Simulation summary

[r2SCAN] TaC [Fm-3m], Br trapped at a vacancy of Ta, Br next to 5 Ta and 9 C, host C displaced off the lattice sites: shortest Br-Ta distance = 2.52 Å, shortest Br-C distance = 2.69 Å, distance of Br from the nearest ideal C site (a vacated one) = 0.27 Å, distance of Br from the nearest vacated Ta site = 2.0 Å